Mg6ZnFeO8 (Cmmm) by r2SCAN+U -> volume 9.5 Å3/atom